monoclinic K2Hg3Te2 (space group C2/m) / r²SCAN+rVV10 shifted to the HSE06 gap / zero-frequency electronic refractive index: 3.41 / ε_inf: 11.6 / real refractive index (589 nm): 3.80 / long-wavelength birefringence: 0.253 / birefringence at 589 nm: 1.362 / direct absorption onset at α = 1 μm⁻¹: 0.73 eV
orthorhombic SbOF3 (space group Cmcm) / r²SCAN+rVV10 shifted to the HSE06 gap / zero-frequency electronic refractive index: 1.62 / ε_inf: 2.63 / real refractive index (589 nm): 1.64 / long-wavelength birefringence: 0.009 / birefringence at 589 nm: 0.010 / Abbe value: 39
monoclinic Ag2ZnF5 (space group Cc) / r²SCAN shifted to the HSE06 gap / zero-frequency electronic refractive index: 2.90 / ε_inf: 8.40 / real refractive index (589 nm): 1.57 / long-wavelength birefringence: 1.490 / birefringence at 589 nm: 0.593 / direct absorption onset at α = 1 μm⁻¹: 0.82 eV
Fr2NpO4 (space group I4/mmm) / r²SCAN shifted to the HSE06 gap / zero-frequency electronic refractive index: 1.97 / ε_inf: 3.88 / real refractive index (589 nm): 2.03 / long-wavelength birefringence: 0.000 / birefringence at 589 nm: 0.028 / Abbe value: 23
triclinic Mg3Mn3O4(BO3)2 (space group P1) / r²SCAN+U shifted to the HSE06 gap / zero-frequency electronic refractive index: 1.92 / ε_inf: 3.70 / real refractive index (589 nm): 2.08 / long-wavelength birefringence: 0.141 / birefringence at 589 nm: 0.265 / direct absorption onset at α = 1 μm⁻¹: 2.07 eV; vs measured: Mg3Mn3O4(BO3)2 (pinakiolite, C2/m): refractive index 2.05 (single crystal, at 589 nm, middle principal value, natural mineral)
trigonal ordered K1.5Na0.5SO3 (space group P-3m1) / r²SCAN shifted to the HSE06 gap / zero-frequency electronic refractive index: 1.59 / ε_inf: 2.54 / real refractive index (589 nm): 1.61 / long-wavelength birefringence: 0.070 / birefringence at 589 nm: 0.073 / Abbe value: 52
cubic Sr3N2 (space group Ia-3) / r²SCAN shifted to the HSE06 gap / zero-frequency electronic refractive index: 2.40 / ε_inf: 5.74 / real refractive index (589 nm): 2.84 / direct absorption onset at α = 1 μm⁻¹: 2.01 eV / calculated absorption onset energy minus bandgap: 0.81 eV / direct absorption onset at α = 10 μm⁻¹: 2.70 eV
monoclinic ordered CsNaPS3 (space group C2/m) / r²SCAN+rVV10 shifted to the HSE06 gap / zero-frequency electronic refractive index: 1.93 / ε_inf: 3.72 / real refractive index (589 nm): 1.99 / long-wavelength birefringence: 0.101 / birefringence at 589 nm: 0.108 / Abbe value: 21
Ag3PdSc3O8 (space group C2/m) / r²SCAN shifted to the HSE06 gap / zero-frequency electronic refractive index: 2.28 / ε_inf: 5.18 / real refractive index (589 nm): 2.44 / long-wavelength birefringence: 0.122 / birefringence at 589 nm: 0.182 / direct absorption onset at α = 1 μm⁻¹: 2.40 eV
monoclinic K3Pm2SmO6 (space group C2/m) / r²SCAN shifted to the HSE06 gap / zero-frequency electronic refractive index: 1.83 / ε_inf: 3.36 / real refractive index (589 nm): 1.86 / long-wavelength birefringence: 0.087 / birefringence at 589 nm: 0.095 / Abbe value: 38
orthorhombic BaH2Br4 (space group Fdd2) / r²SCAN+rVV10 shifted to the HSE06 gap / zero-frequency electronic refractive index: 1.84 / ε_inf: 3.37 / real refractive index (589 nm): 1.87 / long-wavelength birefringence: 0.218 / birefringence at 589 nm: 0.238 / Abbe value: 32
orthorhombic ordered Na0.5Li0.5TbSe2 (space group Imma) / r²SCAN shifted to the HSE06 gap / zero-frequency electronic refractive index: 2.42 / ε_inf: 5.84 / real refractive index (589 nm): 2.59 / long-wavelength birefringence: 0.003 / birefringence at 589 nm: 0.005 / direct absorption onset at α = 1 μm⁻¹: 3.15 eV